First-principles data

gas-phase reaction BF3 → BF2 + F by r2SCAN+rVV10//PBE0-D3(BJ) (remark: not checked against measurements) => heat of reaction, ΔH, at 298 K 695.8 kJ/mol
gas-phase reaction AlH2Ph → AlH + C6H6 by CCSD(T)//PBE0-D3(BJ) (remark: not checked against measurements) => ΔrH(298 K) 119.7 kJ/mol
SiH2Cl2 oxidative addition at the rhodium center of Rh(acac)(CO) yielding RhH(SiHCl2)(acac)(CO) in the gas phase, acac: acetylacetonate by r2SCAN-D4//ωB97X-D3(BJ) (remark: the same calculation in ωB97M-V missed its lab check on transition metals' reaction enthalpies) => reaction enthalpy ΔH_r (298 K) -201.4 kJ/mol
the gas-phase oxidative addition IrCp(CO) + HCl → IrHCpCl(CO) by PBE0-D3(BJ)//ωB97X-D3(BJ) (remark: the same calculation in ωB97M-V missed its lab check on transition metals' reaction enthalpies; strong spin-orbit coupling is left out) => reaction enthalpy ΔH_r (298 K) -232.3 kJ/mol
the gas-phase reaction ZrCp(NMe2)3 + H2O → ZrCp(NMe2)2(OH) + HNMe2 by CCSD(T)//PBE0-D3(BJ) (remark: not checked against measurements) => ΔrH(298 K) -53.9 kJ/mol
gas-phase reaction PH3 → PH2 + H by r2SCAN+rVV10//PBE0-D3(BJ) => heat of reaction, ΔH, at 298 K 331.8 kJ/mol
silyl-transfer reaction Zn(C2H5)2 + SiH4 → Zn(C2H5)(SiH3) + C2H6 in the gas phase by ωB97M-V//ωB97X-D3(BJ) (remark: not checked against measurements) => reaction enthalpy ΔH_r (298 K) -47.9 kJ/mol, reaction Gibbs free energy (T = 100 °C, p = 1 bar) -52.5 kJ/mol, reaction Gibbs free energy (T = 200 °C, p = 1 bar) -53.7 kJ/mol, reaction Gibbs free energy (T = 300 °C, p = 1 bar) -54.9 kJ/mol, reaction Gibbs free energy (T = 400 °C, p = 1 bar) -56.0 kJ/mol
the gas-phase reaction In(OiPr) → InH + Me2CO by ωB97M-V//PBE0-D3(BJ) (remark: not checked against measurements) => ΔrH(298 K) 144.1 kJ/mol, reaction Gibbs free energy at 298 K and 1 bar 101 kJ/mol, reaction Gibbs free energy at 500 K and 1 bar 71 kJ/mol, reaction Gibbs free energy at 700 K and 1 bar 41 kJ/mol
gas-phase ligand exchange Hf(N(CH3)2)4 + AlH3 → HfH(N(CH3)2)3 + AlH2(N(CH3)2) by ωB97M-V//ωB97X-D3(BJ) (remark: not checked against measurements) => reaction enthalpy ΔH_r (298 K) -6.5 kJ/mol, reaction Gibbs free energy (T = 100 °C, p = 1 bar) -10.3 kJ/mol, reaction Gibbs free energy (T = 200 °C, p = 1 bar) -12.8 kJ/mol, reaction Gibbs free energy (T = 300 °C, p = 1 bar) -15.5 kJ/mol, reaction Gibbs free energy (T = 400 °C, p = 1 bar) -18.4 kJ/mol
the gas-phase reaction Ti(N(CH3)2)4 → Ti(N(CH3)2)3 + N(CH3)2 by ωB97M(2)//PBE0-D3(BJ) (remark: not checked against measurements) => heat of reaction, ΔH, at 298 K 342.7 kJ/mol
homogeneous gas-phase protolytic reaction between SiH2Cl2 and HCl producing SiHCl3 and H2 by PW6B95-D3(BJ)//ωB97X-D3(BJ) => reaction enthalpy ΔH_r (298 K) -83.5 kJ/mol
gas-phase reaction Al(CH3CH(CH2)CH3)2(CH3O) → Al(CH3CH(CH2)CH3)(CH3CHCH2)(CH3O) + CH3 by ωB97M(2)//PBE0-D3(BJ) (remark: not checked against measurements) => heat of reaction, ΔH, at 298 K 339.7 kJ/mol